a-InGaZnO (In:Ga:Zn = 4:1:1) (defect-free, melt-quenched sample 7) was studied in r²SCAN ΔSCF (remark: such values missed their lab check; a learned potential made the glass), where its change in the mean binding-energy difference O 1s less In 3d (relative to crystalline In2O3) equals 0.00 eV, its change in the mean binding-energy difference O 1s less Ga 2p (relative to crystalline β-Ga2O3) equals -0.57 eV and its change in the mean binding-energy difference O 1s less Zn 2p (relative to crystalline ZnO) equals -0.47 eV.